Simulation summary

Calculations on the marcasite iron ditelluride(001) surface (film 9.6 angstroms in thickness) with PBEsol (remark: doubtful) yield a specific surface energy of 1.22 J m⁻².
Calculations on the η-AuSn4(001) surface in Ccce (film 6.6 angstroms in thickness) with r2SCAN (remark: doubtful: it includes the strain energy of another functional's geometry) yield a specific surface energy of 0.40 J m⁻².
With PBEsol, we obtain for the alpha-quartz silicon dioxide(0001) surface in P3_121 (film 7.3 angstroms in thickness) (remark: doubtful: it includes the strain energy of another functional's geometry) a specific surface energy of 2.36 J m⁻². In the lab, SiO2 (quartz, P3121) shows a mean surface energy of 0.78 J/m² (powder).
Calculations on the ilmenite-type calcium tin oxide(0001) surface (film 10.2 angstroms in thickness) with rigid-ion Morse (force field) yield a specific surface energy of 1.00 J m⁻².
Calculations on the hexagonal titanium niobium aluminum carbide TiNb4AlC2(11-20) surface in P-6m2 (film 7.7 angstroms in thickness) with PET-OMAD-S (machine-learned potential) yield a specific surface energy of 2.65 J m⁻².
With PET-OMAD-S (machine-learned potential), we obtain for the tetragonal scandium aluminum nitride Sc2AlN3(001) surface in I4/mmm (film 13.0 angstroms in thickness) a specific surface energy of 1.07 J m⁻².
Calculations on the rhombohedral ordered PbS0.5Se0.5(11-20) surface in R-3m (film 6.5 angstroms in thickness) with rev-vdW-DF2 yield a specific surface energy of 0.68 J m⁻².
With SevenNet-0+D3(BJ) (machine-learned potential), we obtain for the B1 cesium iodide(001) surface (film 7.6 angstroms in thickness) a specific surface energy of 0.11 J m⁻².
Calculations on a (001)-oriented surface of zabuyelite (lithium carbonate) in C2/c (film 8.4 angstroms in thickness) with optB88-vdW (remark: doubtful: it includes the strain energy of another functional's geometry) yield a specific surface energy of 0.42 J m⁻².
Calculations on the orthorhombic Co-Ni-Cu compound Co3NiCu(010) surface in Imm2 (film 7.1 angstroms in thickness) with EAM (force field) yield a specific surface energy of 1.93 J m⁻².
With PBE, we obtain for the cubic Mn-Zn compound MnZn(110) surface in Pm-3m (film 17.0 angstroms in thickness) (remark: not the ground state) a specific surface energy of 1.56 J m⁻².
With MEAM (force field), we obtain for the (110) surface of Li in Fm-3m (9.2 Å film) a specific surface energy of 0.43 J m⁻².